r²SCAN gives IrMg₂H₇ (R3̄m) a shear modulus of 24.8 GPa, a modulus of elasticity of 63.3 GPa, a ν of 0.28, a volumetric mass density of 4.07 g/cc, a bulk modulus −V(∂P/∂V) of 44.0 GPa and a universal anisotropy factor AU of 1.6.
r²SCAN gives SnPtRhSc (I4̄m2) a shear modulus of 65.5 GPa, a modulus of elasticity of 174 GPa, a ν of 0.33, a volumetric mass density of 11.4 g/cc, a bulk modulus −V(∂P/∂V) of 168 GPa and a universal anisotropy factor AU of 0.62.
r²SCAN predicts that ZnPtZr (Cmcm) has a shear modulus of 51.7 GPa, a modulus of elasticity of 140 GPa, a ν of 0.36, a volumetric mass density of 11.2 g/cc, a bulk modulus −V(∂P/∂V) of 162 GPa and a universal anisotropy factor AU of 0.82.
r²SCAN+U predicts that MnK₃O₃ (P2₁/c) has a shear modulus of 18.9 GPa, a modulus of elasticity of 49.4 GPa, a ν of 0.31, a volumetric mass density of 2.89 g/cc, a bulk modulus −V(∂P/∂V) of 42.1 GPa and a universal anisotropy factor AU of 0.64.